Calculated properties

## CaGaI3 (C2/m)
r2SCAN+rVV10 results
Bader partial charge averaged over Ca sites: 1.51 e
Bader partial charge averaged over Ga sites: 0.58 e
Bader partial charge averaged over I sites: -0.70 e

## Tl3YSb2Te6 (C2/m)
r2SCAN+rVV10 results
Bader partial charge averaged over Tl sites: 0.45 e
Bader partial charge averaged over Y sites: 1.83 e
Bader partial charge averaged over Sb sites: 0.69 e
Bader partial charge averaged over Te sites: -0.76 e

## SrAuGe (Pmmm)
r2SCAN results
Bader partial charge averaged over Sr sites: 1.45 e
Bader partial charge averaged over Au sites: -0.96 e
Bader partial charge averaged over Ge sites: -0.48 e

## Sc4Bi3Se (Cmmm)
r2SCAN+rVV10 results
Bader partial charge averaged over Sc sites: 1.56 e
Bader partial charge averaged over Bi sites: -1.57 e
Bader partial charge averaged over Se sites: -1.51 e

## Rb3MnNp2Te6 (C2/m)
r2SCAN+rVV10 results
Bader partial charge averaged over Rb sites: 0.77 e
Bader partial charge averaged over Mn sites: 1.06 e
Bader partial charge averaged over Np sites: 1.69 e
Bader partial charge averaged over Te sites: -1.13 e

## KNaCuSi4O10 (P-1)
r2SCAN+U results
Bader partial charge averaged over K sites: 0.89 e
Bader partial charge averaged over Na sites: 0.90 e
Bader partial charge averaged over Cu sites: 1.29 e
Bader partial charge averaged over Si sites: 3.33 e
Bader partial charge averaged over O sites: -1.64 e

## SrZn2Al (Cmcm)
r2SCAN results
Bader partial charge averaged over Sr sites: 1.33 e
Bader partial charge averaged over Zn sites: -0.87 e
Bader partial charge averaged over Al sites: 0.42 e

## Ca6Pt2Ag (Immm)
r2SCAN results
Bader partial charge averaged over Ca sites: 1.16 e
Bader partial charge averaged over Pt sites: -2.47 e
Bader partial charge averaged over Ag sites: -2.00 e

## Sc2Au3In (P-3m1)
r2SCAN results
Bader partial charge averaged over Sc sites: 1.66 e
Bader partial charge averaged over Au sites: -1.25 e
Bader partial charge averaged over In sites: 0.43 e

## Rb2MnCr2Se6 (C2/m)
r2SCAN+rVV10 results
Bader partial charge averaged over Rb sites: 0.80 e
Bader partial charge averaged over Mn sites: 1.20 e
Bader partial charge averaged over Cr sites: 1.28 e
Bader partial charge averaged over Se sites: -0.89 e

## CeSn2I8 (C2/m)
r2SCAN+rVV10 results
Bader partial charge averaged over Ce sites: 1.84 e
Bader partial charge averaged over Sn sites: 0.96 e
Bader partial charge averaged over I sites: -0.47 e

## Tl2Mn2TiTe6 (C2/m)
r2SCAN+rVV10 results
Bader partial charge averaged over Tl sites: 0.46 e
Bader partial charge averaged over Mn sites: 0.95 e
Bader partial charge averaged over Ti sites: 1.53 e
Bader partial charge averaged over Te sites: -0.73 e

## C10H18N2O6Zn2 (P21/c)
r2SCAN+rVV10 results
Bader partial charge averaged over N sites: -1.10 e
Bader partial charge averaged over H sites: 0.12 e
Bader partial charge averaged over Zn sites: 1.31 e
Bader partial charge averaged over C sites: 0.51 e
Bader partial charge averaged over O sites: -1.28 e

## Ti4Nb4Pt (Fmmm)
r2SCAN results
Bader partial charge averaged over Ti sites: 0.89 e
Bader partial charge averaged over Nb sites: -0.27 e
Bader partial charge averaged over Pt sites: -2.45 e

## MnNi2InN (P4/mmm)
r2SCAN results
Bader partial charge averaged over Mn sites: 0.85 e
Bader partial charge averaged over Ni sites: 0.16 e
Bader partial charge averaged over In sites: 0.20 e
Bader partial charge averaged over N sites: -1.38 e

## Mg3Mn2O8 (Cmce)
r2SCAN+U results
Bader partial charge averaged over Mg sites: 1.76 e
Bader partial charge averaged over Mn sites: 2.03 e
Bader partial charge averaged over O sites: -1.17 e

## MgZr2Rh5B2 (P4/mbm)
r2SCAN results
Bader partial charge averaged over Mg sites: 1.58 e
Bader partial charge averaged over Zr sites: 1.75 e
Bader partial charge averaged over Rh sites: -0.96 e
Bader partial charge averaged over B sites: -0.15 e

## BaMgIrO6 (P312)
r2SCAN results
Bader partial charge averaged over Ba sites: 1.71 e
Bader partial charge averaged over Mg sites: 1.76 e
Bader partial charge averaged over Ir sites: 2.59 e
Bader partial charge averaged over O sites: -1.01 e

## TaRu3 (R-3m)
r2SCAN results
Bader partial charge averaged over Ta sites: 1.40 e
Bader partial charge averaged over Ru sites: -0.47 e

## CaZn3Al4 (P4/mmm)
r2SCAN results
Bader partial charge averaged over Ca sites: 1.39 e
Bader partial charge averaged over Zn sites: -1.71 e
Bader partial charge averaged over Al sites: 0.94 e

## Mn2TiAl (P4/mmm)
r2SCAN results
Bader partial charge averaged over Mn sites: -0.65 e
Bader partial charge averaged over Ti sites: 1.06 e
Bader partial charge averaged over Al sites: 0.23 e

## L12 CrPt3 (Pm-3m)
r2SCAN results
Bader partial charge averaged over Cr sites: 1.18 e
Bader partial charge averaged over Pt sites: -0.39 e

## CsAcSnS3 (P21/m)
r2SCAN+rVV10 results
Bader partial charge averaged over Cs sites: 0.82 e
Bader partial charge averaged over Ac sites: 2.06 e
Bader partial charge averaged over Sn sites: 0.87 e
Bader partial charge averaged over S sites: -1.25 e

## K2Mn2(P2O7)F2 (Pbcn)
r2SCAN+U results
Bader partial charge averaged over K sites: 0.90 e
Bader partial charge averaged over Mn sites: 1.62 e
Bader partial charge averaged over P sites: 3.85 e
Bader partial charge averaged over O sites: -1.58 e
Bader partial charge averaged over F sites: -0.84 e